Calculated properties

SevenNet-0 (machine-learned potential) run on Sc2In2Al3N7 (R3m), biaxial ε_∥ = +3%, (0001) plane finished: atomic volume = 11.1 A^3/atom
MACE-MPA-0 (machine-learned potential) run on AuLi7O4 (R-3m) finished: atomic volume = 13.3 A^3/atom
PBE+D3(BJ) run on HfSe2 (Pa-3) finished: atomic volume = 23.3 A^3/atom
DFT (PBEsol) run on ZnCdB4H16 (Cmm2) finished: atomic volume = 8.4 A^3/atom
DFT-LDA run on TaNbC (P2/m) finished: E_f = -0.58 eV atom⁻¹
optB88-vdW run on AuCuSn8 (C222), -1% biaxial strain in the (001) plane finished: atomic volume = 25.2 A^3/atom
GFN1-xTB (tight binding) run on ordered W0.5Mo0.5S2 (Pm), biaxial ε_∥ = +0.5%, (001) plane finished: atomic volume = 17.3 A^3/atom
PBE+D3(BJ) run on ZrSSe (P3m1) finished: computed minimum direct energy gap = 1.208 eV
PBE+U run on Eu2CrGa8 (P4/mmm) finished: magnetic moment per atom = 1.03 μB per atom
MACE-MPA-0 (machine-learned potential) run on RuAl2 (I4/mmm), uniaxial [100] strain of -1% finished: atomic volume = 13.7 A^3/atom
DFT (PBEsol) run on CdPb2SeTe2 (P3m1) finished: crystal density = 6.111 g/cm³, mean nearest-neighbour distance = 2.886 Å, lattice constant a = 4.548 Å, unit-cell edge length c = 13.06 Å, average distance from the Pb site to its 4 nearest neighbors = 3.041 Å
DFT (PBE) run on Ba3Mg2CdB3O9F3 (R3) finished: electron band mass = 0.54 m_e
PET-OMat-S (machine-learned potential) run on Mo3TlN (Pm-3m) finished: E_f = 0.11 eV atom⁻¹
DFT (PBE) run on Sr2RuSnO6 (C2/m), uniaxial [100] strain of -0.5% finished: magnetic moment per atom = 0.20 μB per atom
TPSS run on Li8VO6 (R-3) (remark: doubtful: it includes the strain energy of another functional's geometry) finished: E_f = -2.04 eV atom⁻¹
DFT (PBE) run on KYCu2O4 (Amm2) finished: DOS near E_F (about ±0.2 eV) = 0.260 states/eV per atom, spin polarisation in the vicinity of the Fermi level = 19.54 %
GFN1-xTB (tight binding) run on WSe2 (tungsten diselenide), isolated sheet, +1% in-plane biaxial strain finished: directionally averaged hole effective mass (harmonic mean) = 0.795 m_e, strain energy per atom = 2.360 meV/atom, mean in-plane stress (σ_xx + σ_yy)/2 (negative in compression) = 1.186 N/m
HSE06 hybrid DFT run on Na3GaF6 (sodium hexafluorogallate) (Fm-3m) finished: computed electronic band gap = 7.85 eV
DFT (PBEsol) run on InAlPSb (P3m1), biaxial ε_∥ = +1.5%, (11-20) plane finished: strain energy per atom = 4.226 meV/atom, mean in-plane normal stress in the tension-positive convention = 1.674 GPa
BLYP run on TiSiO4 (titanium orthosilicate) (P-3m1), lattice parameters set to GeSiO4 values finished: electron band mass = 1.12 m_e
PBE+D3(BJ) run on In4Te2SeS (P3m1), -4.5% (0001) biaxial strain, out-of-plane dimension fixed finished: mean nearest-neighbour distance = 2.683 Å, min. S–1NN distance = 2.553 Å, d_max from S to its first coordination shell = 2.553 Å
r2SCAN meta-GGA run on ZrZn3 (Pm-3m) finished: bulk modulus K = 106 GPa
DFT (PBEsol) run on SnSi2Ge3 (I-4m2) finished: bulk modulus K = 70 GPa
RPBE run on TaVO5 (Pm), external pressure of 12 GPa finished: computed electronic band gap = 1.12 eV